Calculated properties

Mg4In5Ga (space group P-1), (001) surface plane, t_film = 13.5 Å by r²SCAN+D3(BJ)-ATM (remark: doubtful) -> D(E) averaged from about 0.2 eV below to about 0.2 eV above EF 0.356 states/eV per atom
NiAl2O4 (space group I41/amd), Sn at the Ni position (Sn_Ni), 1 of 4 replaced by GGA-PBEsol -> a 5.811 Å, c 8.061 Å, average of the 4 shortest interatomic distances from the doping site 2.015 Å, relative change in mean atomic volume 3.626 %